DFT results

cobalt iodide (CoI3) [C2/m], V_Co^0, calculated in a cell of 32 atoms
functional: rVV10
remark: doubtful
net spin magnetisation per cell: 0.191 Bohr magnetons
maximum local spin moment: 0.028 Bohr magnetons

magnesium indium aluminum oxide (MgInAlO4) [Cm], Cd_Al (4-fold site), 1/4 substitution
functional: r2SCAN
net spin magnetisation per cell: 0.988 Bohr magnetons
maximum local spin moment: 0.154 Bohr magnetons